Bi2Ba2O5(10-1) (No. 14) (terminated by BaO over Bi) was studied in r²SCAN, where its surface energy σ equals 0.5 J/m^2.

Within r²SCAN, Fe2LaCaO6(010) (No. 31) (terminated by 2 O over Ca) is found to have a surface energy σ of 1.0 J/m^2.